Simulation summary

Compound; Symmetry; Functional; Remark; Enthalpy of mixing ΔH_mix from the Pmm2 end members Ti2TaCo6Al3 and Ni2TaCo6Al3 [meV/atom]
TiNiTaCo6Al3; Pmm2; MACE-MPA-0 (machine-learned potential); doubtful: the cell and its end members may not have kept one structure; -34.19